Crystal & Symmetry & Functional & Remark & ΔEf [eV per atom] \\
\hline
La₃CoGa₃Ge₂ & P6̄2m & r²SCAN & - & -0.68 \\
μ-Ta₆Co₇ & - & HSE & doubtful: it includes the strain energy of another functional's geometry & 0.15 \\